Computed values

HSEsol predicts that tetragonal Mg3CdSe4 (magnesium cadmium selenide) (I-42m) has a formation enthalpy of -1.24 eV per atom.
r2SCAN predicts that cubic Fe7RhN2 (iron rhodium nitride) (Fm-3m) has a largest local moment of 3.10 μ_B, a magnetization of 2.11 T, a Fermi-level spin polarization magnitude of 69 % and a magnetic energy difference ΔE = E_other − EFM (lowest-energy other order) of 75 meV per magnetic atom.
r2SCAN gives hexagonal Be4KSbO7 (P6_3mc) a magnetization M of 0.00 μB per atom.
r2SCAN gives cubic CaFeO3 (calcium ferrate(IV)) (Im-3) a V/N of 10.6 Å³ per atom.
r2SCAN gives rhombohedral NaY3Zr2C4 (sodium yttrium zirconium carbide) (R-3m) a mass density of 4.55 g cm⁻³, a decomposition energy ΔEd (compound minus competing phases) of 85 meV per atom, a cohesive energy of the solid of 6.06 eV per atom and an electronic density of states at the Fermi level N(EF) of 0.31 per eV per atom.
r2SCAN gives orthorhombic ReAsTe (Pmn2_1) (nonmagnetic calculation) a V/N of 20.1 Å³ per atom.
r2SCAN+rVV10 predicts that rhombohedral Bi2C43O9 (R3) has a mass density of 3.43 g cm⁻³, a decomposition energy ΔEd (compound minus competing phases) of 15 meV per atom and a cohesive energy of the solid of 7.07 eV per atom.
r2SCAN gives tetragonal EuOBr (europium(III) oxybromide) (P4/nmm) a mass density of 6.35 g cm⁻³, a decomposition energy ΔEd (compound minus competing phases) of -96 meV per atom, a cohesive energy of the solid of 4.81 eV per atom and an electronic density of states at the Fermi level N(EF) of 0.27 per eV per atom. When it is measured, the density is 6.67 g/cm³.